Calculated properties

DFT-HSE06 run on V_O–F pair near the amorphous SiO2/β-Ga2O3(-201) heterointerface, 1.0 Å into β-Ga2O3 from interface 1 (remark: one site in one model; shallow levels aren't counted) finished: most stable charge state q with Fermi level at the valence-band maximum of β-Ga2O3 = 1 e, thermodynamically stable charge state with Fermi level at the conduction band edge of β-Ga2O3 = 0.00 e